Within WC, a two-dimensional crystal of Sn2ZrPtS8 is found to have a calculated band gap of 1.09 eV.
The (11-20) surface of Mn2BiAs [P-6m2] (5.7 Å film) was studied in PBEsol, where its net moment equals 1.61 μB per atom.
monoclinic Hf4Zr2C5N [Cm] was studied in r2SCAN, where its density of states within about 0.4 eV of the Fermi level equals 0.140 states/eV per atom and its energy of mixing from Hf2ZrN3 and Hf2ZrC3 in the C2/m structure equals -41.74 meV/atom.
Within PBE, B substituting for Si in orthorhombic MgSiN2 [Pna21] (25% B) is found to have a lattice constant a of 5.241 Å, a lattice constant b of 6.433 Å, a lattice constant c of 4.947 Å, a mean distance from the doped site to its 4 nearest neighbours of 1.606 Å and a change in volume per atom of -4.023 %.
Within PBE, the (010) surface of Ta2AsP [Imm2] (5.1 Å film) is found to have a work function of 4.51 eV.
Within HSE06@PBE, monoclinic MgCdZnO3 [P21] is found to have a calculated widest gap near the Fermi level of 2.438 eV and a calculated gap between filled and empty levels of 2.438 eV.
A (111)-oriented slab of palladium (t ≈ 11 Å, outermost Pd atoms replaced with Co) was studied in PBEsol, where its mean distance to the nearest neighbour equals 2.567 Å, its height between the outermost atoms equals 8.475 Å and its distance from a replaced site to the nearest atom of the rest of the film equals 2.523 Å.
Within MACE-MPA-0 (machine-learned potential), the (100) α-zirconium monosilicide surface [Pnma] (6.9 Å slab) is found to have a surface energy of 2.21 J/m².
Within PET-OMat-S (machine-learned potential), a neutral vacancy on the Ga sublattice in rhombohedral InGaAl2O6 [R3] (40 atoms per supercell, pure elements as reference) is found to have a defect formation energy of 8.54 eV.
A two-dimensional crystal of ZrSnS4 was studied in r2SCAN, where its ionization potential equals 6.93 eV.
the (110) fluorite-type cobalt disilicide surface (9.4 Å slab) was studied in PBEsol, where its surface energy equals 1.98 J/m².
Within PBEsol, trigonal MgCdZn2S4 [P3m1] is found to have a lattice constant a of 3.911 Å, a lattice constant c of 12.88 Å, a density of 3.850 g/cm³, a mean distance to the nearest neighbour of 2.361 Å and a shortest distance between two atoms of 2.315 Å.
the (11-20) rhombohedral InAl4P3As2 surface [R3m] (4.0 Å slab) was studied in LAK, where its ionization potential equals 6.09 eV.
Within PET-OMat-S (machine-learned potential), Bi2Se3 [Pnma] is found to have an energy of formation of -0.35 eV per atom. When Bi2Se3 (R-3m) is measured, the formation enthalpy is -140.2 kJ/mol (298 K).
Within r2SCAN+D3(BJ)-ATM, the (11-20) surface plane of lithium niobite (LiNbO2) (5.7 Å slab) (remark: doubtful: it includes the strain energy of another functional's geometry) is found to have a surface energy of 2.57 J/m².
Within r2SCAN, a neutral vacancy on the Al sublattice (5-fold site) in tetragonal SrAl4 [I4/mmm] (supercell of 45 atoms) is found to have a mean outward shift of the defect site's first shell of neighbours of -0.151 Å and a largest shift of a host atom of 0.160 Å.